Simulation summary

According to DFT-PBEsol, HfZrSi2O8 in I-4m2 (+2.4% uniaxial strain along [100]) has a cell volume per atom of 11 Å³/atom.